r²SCAN run on Rh₂S₄Ti in C2/m finished: elastic shear modulus = 58.3 GPa, elastic modulus = 147 GPa, Poisson ratio = 0.26, density = 5.34 g cm⁻³, inverse volume compressibility = 102 GPa, universal anisotropy index A^U = 0.30
r²SCAN run on AsSSc₄Se₂ in P2/m finished: imaginary dielectric function ε2 (interband only) at 3 eV = 5.0, imaginary dielectric function ε2 (interband only) at 5 eV = 8.6